First-principles data

We ran r²SCAN on Se substituting for F in K3H2F (Immm) (1 in 5) and found that its total spin moment m_s of the cell is 1 μB and its largest local magnetic moment (spin contribution) is 0.652 μB.

When F substituting for Cl (2-fold site) in K2PuCl6 (C2/m) (1 in 24) is calculated with r²SCAN, the total spin moment m_s of the cell is 16 μB and the largest local magnetic moment (spin contribution) is 3.853 μB.